formula	space group	case	method	remark	surface energy [J/m2]	experimental value
hexagonal C2 N1 Zr3	P6322, No. 182	(10-10) surface, 4.9 Å slab	PET-OMat-S (machine-learned potential)	-	2.36	-
2H delafossite copper aluminum oxide	-	(11-20) surface, 7.1 Å slab	PBEsol	-	1.50	-
monoclinic ordered Sc0.5In0.5N	C2/m, No. 12	(010) surface, 4.9 Å slab	PET-OMat-S (machine-learned potential)	-	2.08	-
beta-Sn	I41/amd	(110) surface, 12.4 Å film	RPBE	-	0.40	Sn (I41/amd): mean surface energy 0.68 J/m² (polycrystal)
FeSi-type ruthenium monosilicide	-	(001) surface, 11.7 Å slab	SCAN	doubtful: it includes the strain energy of another functional's geometry	2.35	-
rhombohedral Al2CO (aluminum monoxycarbide)	R3m, No. 160	(11-20) surface, 9.7 Å slab	PBE	doubtful: it includes the strain energy of another functional's geometry	1.32	-
orthorhombic ordered Hf1.5Ti0.5N	Amm2, No. 38	(010) surface, 11.2 Å slab	revPBE	doubtful: it includes the strain energy of another functional's geometry	2.35	-
fcc nickel	-	(311) surface, 5.2 Å slab	MEAM (force field)	-	2.02	Ni (Fm-3m): mean surface energy 2.28 J/m² (solid-vapor surface)
orthorhombic MgCuAl2 intermetallic	Cmcm, No. 63	(001) surface, 14.2 Å slab	PBE	doubtful: it includes the strain energy of another functional's geometry	1.36	-
orthorhombic ordered Ga0.5Al0.5N	Pmn21, No. 31	(100) surface, 9.4 Å slab	PBE+D3	doubtful: it includes the strain energy of another functional's geometry	2.42	-
hexagonal Re (rhenium)	P63/mmc, No. 194	(0001) surface, 11.2 Å slab	r2SCAN	doubtful: it includes the strain energy of another functional's geometry	2.87	-
monoclinic scandium indium gallium nitride (ScInGaN3)	P21/m, No. 11	(100) surface, 11.1 Å slab	PBE	-	2.29	-
half-Heusler yttrium platinum antimonide	-	(110) surface, 9.2 Å slab	PBEsol	-	1.30	-
rhombohedral mercury tin nitride (HgSnN2)	R3m, No. 160	(11-20) surface, 5.4 Å slab	MACE-MPA-0 (machine-learned potential)	-	0.68	-
trigonal tantalum molybdenum nitride (TaMoN2)	P-3m1, No. 164	(10-10) surface, 10.0 Å slab	PBE	-	1.94	-
orthorhombic ordered In0.4Ga0.6P	Imm2, No. 44	(100) surface, 8.0 Å slab	PBE	-	0.63	-